[r2SCAN] Pd at the (11-22)[1-100] symmetric tilt grain boundary of hcp Ru, substituting for Ru 1.2 Å from the boundary plane, one solute atom per 0.95 nm² (remark: this method missed its lab check): segregation energy ΔE_seg from a bulk Ru substitutional site (negative if bound) = -0.13 eV